First-principles data

GaGeO₃ (No. 162), hole transport
functional: r2SCAN + spin-orbit coupling
maximum power factor per unit relaxation time (PF/τ) for Seebeck magnitudes ≥ 100 μV/K at 300 K: 16 ×10¹⁰ W/(m K² s)